Simulation summary

Formula; Case; Theory; E_HOMO (slab, vs. vacuum, before reaction) [eV]; E_LUMO of the slab vs. vacuum (before the step) [eV]; Vacuum-referenced highest occupied level of the reacted slab once any volatile product has desorbed [eV]; E_LUMO of the reacted slab vs. vacuum (any gas-phase product removed) [eV]
α-cristobalite SiO2(101) slab with 4.9 single Si–OH groups per square nanometer of surface; "reaction O-SiH2I* + O → O-SiHI* + OH (hydrogen abstraction by a radical; following O-H* + SiH2I2 → O-SiH2I* + HI; the grafted Si is bonded to one O of the surface), lateral cell size 1.63 nm²"; r2SCAN+rVV10; -7.12; -1.46; -5.74; -3.42